First-principles data

crystal  symmetry  case  theory  remark  result
In4ScAlN6  Cm  -  MACE-MPA-0 (machine-learned potential)  -  shear modulus (Hill average) 53.57 GPa; Young's modulus (Hill average) 140.1 GPa; highest zone-centre vibration of the computed cell 642.6 cm⁻¹; energy of mixing from In2AlN3 and In2ScN3 in the Cmc21 structure 11.47 meV/atom; Poisson's ratio (Hill average) 0.307; longitudinal speed of sound in a polycrystal 5.791 km/s
tetragonal AsGa₃P₂  P-4m2  neutral P antisite on the As site, supercell of 24 atoms  GGA-PBEsol  -  mean outward shift of the defect site's first shell of neighbours -0.062 Å; largest shift of a host atom 0.065 Å
rutile F₂Mg  P4₂/mnm  (001)-oriented surface, film 7.6 angstroms in thickness  GGA-PBEsol  -  electron affinity 1.8 eV
Ga₂SeTe  -  neutral vacant Ga site (site 2 of 6) in a sheet, 36-atom supercell, referenced to the pure elements  GGA-PBE  doubtful  defect formation energy 1.7 eV